compound  method  remark  result
amorphous Ta2O5-HfO2 (37.9 mol% Ta2O5, balance HfO2)  r²SCAN+rVV10  a learned potential made the glass  ρ 8.317 g/cm^3; Young's modulus (Y) 113 GPa; average cation coordination number 5.96; mean bond distance 2.026 angstrom; per-atom formation energy -3.32 eV per atom
amorphous SiO2-B2O3-P2O5 (21.8 mol% B2O3 and 6.4 mol% P2O5, balance SiO2)  r²SCAN+rVV10  a learned potential made the glass  ρ 2.061 g/cm^3; Young's modulus (Y) 43.7 GPa; average cation coordination number 3.67; mean bond distance 1.541 angstrom; per-atom formation energy -2.75 eV per atom
amorphous Al0.61Si0.22Y0.17OxNy (N/(N+O) = 0.5)  r²SCAN with HSE06's shift  a learned potential made the glass  computed band gap energy by the Tauc method 4.49 eV; refractive index n at λ = 633 nm 1.929
amorphous Si0.61Mg0.39OxNy (N/(N+O) = 0.15)  DFT (r2SCAN)  a learned potential made the glass  ε(0) 6.65
amorphous Ti39Ta37Zr24 oxide  DFT (r2SCAN)  a learned potential made the glass  ε(0) 23.0
amorphous SiO2-K2O-P2O5-Li2O (18.5 mol% K2O, 10.6 mol% P2O5 and 3.3 mol% Li2O, balance SiO2)  DFT (r2SCAN)  a learned potential made the glass  ε(0) 5.54
amorphous As5Te49Se46  r²SCAN+rVV10  a learned potential made the glass  ρ 5.131 g/cm^3; Young's modulus (Y) 17.7 GPa; mean coordination number ⟨r⟩ 2.20; mean bond distance 2.609 angstrom; per-atom formation energy 0.0941 eV per atom
amorphous Bi2O3-Ta2O5-HfO2 (37.6 mol% Ta2O5 and 16.5 mol% HfO2, balance Bi2O3)  r²SCAN+rVV10  a learned potential made the glass  ρ 8.408 g/cm^3; Young's modulus (Y) 69.8 GPa; average cation coordination number 5.67; mean bond distance 2.151 angstrom; per-atom formation energy -2.40 eV per atom